* Ac1 F7 Ge1 (P2_1/m, No. 11): r²SCAN splitting of the top two valence bands 0.00 eV
* Co4SnS8 (F-43m): r2SCAN + SOC valence-band spin splitting 11 meV, spin-orbit-induced spin splitting in the conduction band 0.00 meV, spin-splitting strength α in the conduction band 0.08 eV Å
* Ga1 Pd5 (Cmmm, No. 65): r²SCAN L* 84, a* (CIELAB colour) 1, b* 5, CIELAB chroma C* 6
* ordered KSe0.5S2.5 (P1, No. 1): r2SCAN+rVV10 V/N 30.3 Å³ per atom